When Rh in Fm-3m (in tension along [210], other stresses relaxed) is calculated with r²SCAN, the strain energy (at 11.2% tensile strain) is 138.9 meV/atom and the strain energy (at 12.5% tensile strain) is 160.1 meV/atom.
When an isolated neutral K–Ba atom pair (lowest electronic state found, relative to the separated-atom limit) is calculated with scalar-relativistic Hartree-Fock (remark: not checked against measurements), the interaction energy (0.6 Å apart) is 1043.4 eV, the interaction energy (0.7 Å apart) is 636.7 eV, the interaction energy (0.8 Å apart) is 417.2 eV, the interaction energy (0.9 Å apart) is 287.2 eV, the interaction energy (1 Å apart) is 201.4 eV and the interaction energy (1.1 Å apart) is 141.0 eV.
We ran PBEsol on rescaled r²SCAN geometries on Pd2Si in P-62m (remark: not checked against measurements) and found that its bulk ballistic conductance per area at 300 K (along [0001]) is 0.478 ×10¹⁵ S/m².
We ran ωB97M-V/SMD//B3LYP-D4 on the first transition state in the aqueous cleavage of the Si-Si bond of SiH3-SiH3 (a cluster model of silicon) by HF (3 further explicit waters, etchant at 1 mol/L, associative path; at this point: Si-F forms and 2 H transfers) and found that its Si-Si Wiberg bond order (bond to the leaving group) is 0.99, its intrinsic atomic orbital charge on the central Si is 0.51 e, its intrinsic atomic orbital charge on the leaving Si is 0.37 e and its Si-F Wiberg bond order (forming bond) is 0.24.
When gaseous Ta(NtBu) (name: (tert-butylimido)tantalum) is calculated with ωB97M-V//ωB97X-D3(BJ) (remark: not checked against measurements), the vertical electron affinity is 0.29 eV, the adiabatic electron affinity is 0.41 eV and the anion vertical detachment energy is 0.51 eV.
We ran PBEsol with a finer k-mesh on r²SCAN+rVV10 geometries on a shorted capacitor of tetragonal (P4mm) PbZr0.5Ti0.5O3 (001) between Ag(001) electrodes (17 cation planes thick, ending in (Zr,Ti)O2, ordered alloy, fcc Ag strained to fit the film, abrupt single-domain model) (remark: the same calculation in r2SCAN+rVV10 missed its lab check; sensitive to the k-mesh; a band edge is near the Fermi level in r2SCAN+rVV10, so carriers may spill into the film; includes any change in the interface's bonding) and found that its change in the electron barrier on polarization switching (pointing away from the electrode minus toward it) is 1.44 eV.
We ran transition-state theory on ωB97M-V//r²SCAN+rVV10 on the reaction [C2H3O2]* + Ru(C6H6)(chd) → [C2H3O2]Ru(C6H6)* + chd (Ru(C6H6)(chd) = (benzene)(1,3-cyclohexadiene)ruthenium) at a full inhibitor layer of acetic acid (bound by AcOH + OH* → C2H3O2* + H2O; 0.7 per nm²) on methylated amorphous SiO2 with 2.8 Si-CH3/nm² and 1.4 OH/nm² (model of SiOCH) (10 Pa gas pressure, 1.45 nm² cell) (remark: not checked against measurements; from a constrained structure, not a true saddle; one patch of a glass that a learned potential made; the products lie above the transition state; the slab may have a lower form; with estimated vibrations) and found that its log10 of the rate constant of the reaction from the adsorbed state in s⁻¹ (250 °C) is -20.5.
When As_O in monoclinic HfO2 (4-fold Hf-coordinated O site, mean distance 2.20 Å, total magnetic moment 0 μB for q = +3 and 1 μB for q = +2, metastable configuration for q = +2) is calculated with HISS (remark: it has rearranged away from the named sites; one charge is never the lowest (negative U); from an extrapolated curve; such barriers missed their lab check, and real ones can be far lower), the classical capture barrier from the configuration-coordinate curves (electron capture at charge +3) is 0.08 eV.
When Cu substituting for Si at the (112)[1-10] symmetric tilt grain boundary in C11b MoSi2 (2.44 solute atoms per nm²) is calculated with r²SCAN + Landauer transport (remark: this method missed its lab check on pure metals' clean boundaries; may not be converged; sensitive to the cell, as the crystal has few channels), the specific resistance added to the clean boundary's is 9.9 fΩ m², the specific resistance is 24.8 fΩ m², the mean electron reflection probability is 76.3 % and the Landauer conductance per area is 0.03079 ×10¹⁵ S/m².
We ran r²SCAN with semicore states on a Ga atom (bonded to 4 O at 1.81 to 1.97 Å) in amorphous 4:2:3 indium-gallium-zinc oxide (quenched structure 5, no defects) (remark: such values missed their lab check; a learned potential made the glass) and found that its quadrupole coupling C_Q of ⁷¹Ga is 18.9 MHz.
We ran r²SCAN+rVV10 on a gold film strained to the in-plane lattice constant of bare, titanium-terminated TiN(111) (2 atomic layers thick) (remark: the slab's magnetism may be an artefact) and found that its work function is 4.96 eV, its shortest distance from the first layer to substrate Ti is 2.76 Å, its Bader charge per atom of the first layer is -0.56 e, its magnitude of the top layer's Hirshfeld spin moment per atom is 0.00 μB and its top layer's d-band centre relative to the Fermi level is -3.57 eV.
We ran transition-state theory on rev-vdW-DF2//r²SCAN+rVV10 on the reaction [C2H3O2]* + MoO2Cl2 → Cl* + [C2H3O2]MoO2Cl* at a full inhibitor layer of acetic acid (bound by AcOH + OH* → C2H3O2* + H2O; 5.7 per nm²) on OH-covered wurtzite CoO(0001) (5.7 bridging OH/nm²) as a model for the native oxide on Co (10 Pa gas pressure, 1.40 nm² cell) (remark: not checked against measurements; from a constrained structure, not a true saddle; in the adsorbed product the ligand only bridges to the surface; this method nearly closes the oxide's gap; with estimated vibrations) and found that its log10 of the reverse rate constant in s⁻¹ (400 °C) is 10.4.
When the reaction [C6H6N]* + HfCp2Cl2 → Cl* + [C6H6N]Hf(C5H5)2Cl (HfCp2Cl2 = dichlorobis(cyclopentadienyl)hafnium) at a full inhibitor layer of aniline (bound by aniline → C6H6N* + ½ H2; 5.4 per nm²) on bare Cu(111) (1.48 nm² cell, gas at 10 Pa) is calculated with transition-state theory on optB88-vdW//r²SCAN+rVV10 (remark: not checked against measurements; a surface atom is drawn up, over an unknown barrier; with estimated vibrations), the Arrhenius activation energy of desorption of the gaseous product (250 °C) is 1.35 eV and the log10 of the rate constant of desorption of the gaseous product in s⁻¹ (250 °C) is 5.7.
When a Sn atom (bonded to 2 Cl) of gaseous tin dichloride (SnCl2) (single molecule in vacuum) is calculated with PBEsol ΔSCF on r²SCAN+rVV10 geometries (remark: its calibration, in a metal, may not carry over), the core-level Sn 3d5/2 binding energy (from the vacuum level, calibrated to one measured line) is 494.05 eV.
When the transition state of the gas-phase reaction HfCpCl3 + SiH(NH2)3 → HfHCpCl2 + SiCl(NH2)3 (singlet path; second reactant: a molecular model of a hydride on nitride; surface modeled: silicon nitride) is calculated with ωB97X-D3(BJ) (remark: another of the model's groups binds in the highest saddle, which may lie too low), the Hf-Cl distance (breaking bond) is 2.81 Å, the Hf-Cl Mayer bond order (breaking bond) is 0.29, the Si-H distance (breaking bond) is 2.05 Å, the Si-H Mayer bond order (breaking bond) is 0.23, the Hf-H distance (forming bond) is 1.89 Å and the Hf-H Mayer bond order (forming bond) is 0.69.
When Si_N in w-AlN (charge +1, spin 1, about Cs symmetry, nucleus: Al with 4 N at 1.86 to 2.27 Å and 1 Si at 2.41 Å, 2.41 Å from the atom with the most spin) is calculated with PBEsol on HSE06 geometries, the quadrupole coupling eQVzz/h of ²⁷Al is 13.9 MHz and the net spin on the atom (in its Voronoi cell) is 0.103 electrons.
When a shorted capacitor of polar (Pca21) Hf0.5Zr0.5O2 (001) between Ti-ended TiN(111) electrodes (8 cation planes thick, ordered alloy, rock-salt TiN strained to fit the film, abrupt single-domain model, polarization counted from cubic fluorite, with Ti in place of all the outermost cations at its top interface, polarized away from the top interface) is calculated with PBEsol on r²SCAN+rVV10 geometries (remark: the same calculation in HSE06 missed its lab check; the film became distorted at an interface), the electron barrier (interface that the polarization points away from) is 1.11 eV, the electron barrier (interface that the polarization points toward) is 0.40 eV, the hole barrier (interface that the polarization points away from) is 2.90 eV and the hole barrier (interface that the polarization points toward) is 3.61 eV.
When Fe_Si in 3C-CSi (ground-state structure at each charge state q) is calculated with r²SCAN (remark: the spin is unsure; not checked against measurements), the relaxation volume (charge +1, Fermi level at the valence band top) is 0.1 Å³, the relaxation volume (charge +1, Fermi level at the conduction band bottom) is -0.3 Å³, the slope of the formation energy with tensile biaxial strain in the (001) plane (charge +1, Fermi level at the valence band top, minimum over orientations) is -11 meV/%, the slope of the formation energy with tensile biaxial strain in the (001) plane (charge +1, Fermi level at the valence band top, maximum over orientations) is 15 meV/%, the slope of the formation energy with tensile strain under uniaxial stress along [110] (charge +1, Fermi level at the valence band top, minimum over orientations) is -6 meV/% and the slope of the formation energy with tensile strain under uniaxial stress along [110] (charge +1, Fermi level at the valence band top, maximum over orientations) is 8 meV/%.
We ran r²SCAN-D4//PBE0-D3(BJ) on the gas-phase reaction Mo(OH)6 → Mo(OH)5 + OH (remark: not checked against measurements) and found that its bond dissociation enthalpy at 298 K is 244.6 kJ/mol.
We ran CCSD(T)//PBE0-D3(BJ) on the gas-phase reaction MgCp(iBu) → MgCp + iBu (remark: not checked against measurements) and found that its bond dissociation enthalpy at 298 K is 255.7 kJ/mol.
When the reaction Ru(C2H5)Cp(CO)* → RuCp(CO)* + C2H5* on Ru(10-11) is calculated with optB88-vdW//rev-vdW-DF2 (remark: the same calculation in rev-vdW-DF2 missed its lab check; a bond is so stretched that an adsorbate may be little more than its pieces; the barrier may be far too high, as the path may not begin at the reactant's lowest pose; the path may not begin at the reactant's pose), the activation barrier from the adsorbed reactant is 1.04 eV.
When an isolated neutral Ni–As atom pair (energetically most favorable electronic state identified) is calculated with scalar-relativistic r²SCAN, the energy of the next electron configuration found above the lowest (1.2 Å apart) is 0.69 eV, the energy of the next electron configuration found above the lowest (1.3 Å apart) is 0.22 eV, the energy of the next electron configuration found above the lowest (1.4 Å apart) is 0.09 eV, the energy of the next electron configuration found above the lowest (1.5 Å apart) is 0.26 eV, the energy of the next electron configuration found above the lowest (1.6 Å apart) is 0.35 eV and the energy of the next electron configuration found above the lowest (1.8 Å apart) is 0.25 eV.
We ran transition-state theory on rev-vdW-DF2//r²SCAN+rVV10 (no better than guessing on published processes) on the initial uptake of trichloro(cyclopentadienyl)hafnium after the inhibitor bis(dimethylamino)dimethylsilane (100 Pa; a layer with a one-molecule gap in each cell wherever it stays) on clean Ru(0001) compared with amorphous HfO2 with an OH density of 6.7 nm⁻² (at 10 Pa precursor) (remark: this method missed its lab check on sticking probabilities; first steps on ideal surfaces, not a film's selectivity; one patch of a glass that a learned potential made; the limits are for a further step that takes 1 s or no time; this approach missed its lab check on selectivity; uptake on HfO2 may be too high; uptake on Ru(0001) may be too high) and found that its lower limit of log10 of the uptake rate on Ru(0001) over that on HfO2 (350 °C) is 0.2 and its upper limit of log10 of the uptake rate on Ru(0001) over that on HfO2 (350 °C) is 2.6.
When an unsupported 6-cation-layer (010) slab cleaved from ferroelectric o-Hf0.5Zr0.5O2 (Pca21) (polar c axis, layer-by-layer Hf/Zr ordering, 1 adsorbed HF per face per 27 Å² surface unit cell) is calculated with HSE06 on r²SCAN+rVV10 geometries (remark: this method missed its lab check; sensitive to the arrangement of H; the k-mesh can miss a band edge), the ionisation energy (from the bulk band edge, mean of both faces) is 9.12 eV.
When an O atom (bonded to 4 In; 3.70 Å from the defect) at an O vacancy (charge 0; the missing O was bonded to 3 In; nearest metals In at 1.8 Å, In at 1.8 Å, In at 2.5 Å, In at 3.4 Å and In at 3.7 Å) in amorphous In2O3 (a-In2O3) is calculated with HSE06 on r²SCAN geometries (remark: such values missed their lab check; a learned potential made the glass; the sign means little, as η is near 1), the quadrupole coupling C_Q of ¹⁷O is 2.05 MHz.
We ran HSE06 on r²SCAN geometries on an O atom (bonded to 3 In and 1 Ga; 3.37 Å from the defect) at interstitial H (charge +1; as a hydroxyl; nearest metals Ga at 2.4 Å, Ga at 2.5 Å, In at 2.5 Å, In at 2.6 Å and Ga at 3.1 Å) in amorphous In-Ga mixed oxide with a molar In-to-Ga ratio of 1:1 (remark: such values missed their lab check; a learned potential made the glass) and found that its quadrupole coupling C_Q of ¹⁷O is -3.15 MHz.
We ran DD-PBE0 on self-trapped holes (a peroxide at charge +2) in amorphous In-Zn oxide (In:Zn = 1:3) (on atoms within a few Å of an O site at the top of the valence band, originally bonded to Zn at 1.91 Å, Zn at 1.93 Å, Zn at 1.97 Å, Zn at 2.18 Å) (remark: a learned potential made the glass; not checked against measurements, and a related check on crystals missed; a single hole may be bound too weakly; one site in one model) and found that its transition level below conduction band (+2/+1) is 1.05 eV, its transition level below conduction band (+1/0) is 1.86 eV, its transition level above valence band (+2/+1) is 1.73 eV and its transition level above valence band (+1/0) is 0.93 eV.
When dual cation-doped m-ZrO2 (P21/c) with La on 6.25% and Ge on 3.12% of cation sites and charge-compensating vacancies on 1.56% of O sites (zero pressure, one Zr29La2GeO63 SQS) is calculated with r²SCAN (remark: not checked against measurements), the shortest edge of the pseudocubic cell is 5.205 Å, the middle edge of the pseudocubic cell is 5.234 Å and the longest edge of the pseudocubic cell is 5.377 Å.
When P_Si in hafnon (HfO4Si) (charge +1, atom: Si with 4 O at 1.62 to 1.63 Å, 3.6 Å from the defect) is calculated with HSE06 ΔSCF on r²SCAN geometries (remark: such values missed their lab check; the frozen core may make Si's shifts 10 to 20% too large), the core-level Si 2p binding-energy shift (relative to the perfect crystal) is 0.28 eV.
We ran ωB97M-V//ωB97X-D3(BJ) on CHClBr2⁺(g) dissociating from its rearranged geometry to CClBr2⁺(g) and H(g) (remark: not checked against measurements) and found that its dissociation energy at 0 K is 1.66 eV.
When gaseous IF3 (name: iodine trifluoride) is calculated with CCSD(T)//ωB97X-D3(BJ) (remark: not checked against measurements), the vertical ionization energy is 11.27 eV, the adiabatic ionization energy is 11.10 eV, the vertical electron affinity is 1.26 eV, the adiabatic electron affinity is 2.48 eV and the anion vertical detachment energy is 3.76 eV.
When RuI3* dissociation to RuI2* + I* over the Ru/Si-terminated CsCl-type RuSi(110) slab is calculated with optB88-vdW//rev-vdW-DF2 (remark: the same calculation in rev-vdW-DF2 missed its lab check), the activation barrier from the adsorbed reactant is 0.13 eV.